DFT results

Calculations on the nearest metal to an H on metal at an O vacancy holding two H (charge +2) in amorphous phase of InGaZnO₄ (270 K/ps quench) with HSE06 on r2SCAN geometries (remark: such values missed their lab check; a learned potential made the glass; some sites include a lasting rearrangement of the glass) yield a ⁷¹Ga nuclear quadrupole coupling constant C_Q (mean absolute value, 5 sites with Ga in that position) of 18.6 MHz, a magnitude of the weakest ⁷¹Ga NMR quadrupolar coupling C_Q among 5 such Ga sites of 10.7 MHz, a magnitude of the strongest ⁷¹Ga NMR quadrupolar coupling C_Q among 5 such Ga sites of 28.7 MHz and a site-to-site variation (1σ) in the magnitude of the ⁷¹Ga nuclear quadrupole coupling constant C_Q among 5 gallium sites of 6.6 MHz.